Simulation summary

| Formula | Space group | Case | Functional | Remark | m_e* [m_e] | expt. |
|---|---|---|---|---|---|---|
| C7H3F2As | P21/m | at 2 gigapascals | vdW-DF2 | - | 2.38 | - |
| Al2YLaO6 | R32 | - | SCAN | - | 1.15 | - |
| elemental sulfur | C2/c | biaxially strained by -1.5% in the (100) plane | HSE06+D3 | - | 0.94 | - |
| MnBa2B2O6 | C2/m | spin-polarized, FM | r2SCAN | doubtful | 1.51 | - |
| CaB2Se4 | Cccm | - | r2SCAN | - | 0.49 | - |
| C12H24N2S2 | P-1 | at 3 gigapascals | HSE06+D3(BJ) | doubtful: the cell isn't fully relaxed | 2.62 | - |
| C14H18Br2N2Pd | P-1 | at 6 gigapascals | optB88-vdW | doubtful | 2.78 | - |
| ordered Mg0.25Cd0.75Se0.25Te0.75 | Amm2 | - | WC | - | 0.08 | - |
| Zn2Cd2SSeTe2 | Amm2 | -1.6% biaxial strain in the (001) plane | PBEsol+D3(BJ) | doubtful: the differences between the cells may be largely numerical noise or rounding | 0.09 | - |
| ordered In0.2Ga0.2Al0.6P | R3m | biaxially strained by +1.2% in the (0001) plane | PBEsol | - | 0.36 | - |
| TiHfYKO6 | F-43m | at 4 gigapascals | vdW-DF | - | 0.52 | - |
| PbBi2S4 | Cmcm | - | MS-B86bl | - | 0.20 | - |
| NiMg2O3 | P-3m1 | - | TASK | - | 2.04 | - |
| NbTlLi2O4 | I-42m | - | r2SCAN | - | 0.60 | - |
| ordered In0.5Al0.5S0.25Te0.75 | P3m1 | biaxially strained by +1% in the (0001) plane | HSE06+D3 | - | 0.21 | - |
| HgZnBeSe3 | Cm | - | TM | - | 0.12 | - |
| Yb2O2S | P-3m1 | at 3 GPa | SG4 | doubtful | 0.49 | - |
| cubic double perovskite strontium zinc tungstate | - | - | AM05 | - | 1.58 | - |
| ordered Mg0.25Cd0.5Zn0.25Te | P-42m | - | HSE06 | - | 0.13 | - |
| CaPb2Te2Se | Immm | - | AK13 | doubtful | 0.19 | - |
| Zn6SSe2Te3 | Pm | biaxially strained by +3% in the (001) plane, cell otherwise fixed | PBEsol | - | 0.08 | - |
| γ-gallium monoselenide | R3m | +0.5% strain applied along the [11-20] axis | r2SCAN+D3(BJ) | - | 0.14 | unstrained GaSe (phase not stated): electron mass = 0.5 m_e (in the basal plane, indirect-gap conduction band minimum) |
| titanium(IV) oxide(B) | - | -1% strain applied along the [100] axis | GFN1-xTB (tight binding) | doubtful | 2.42 | unstrained TiO2 (anatase, I41/amd): electron mass = 1 m_e (smallest effective mass, slightly oxygen-deficient) |
| ScBiSe3 | P21/m | - | MGGAC | - | 0.78 | - |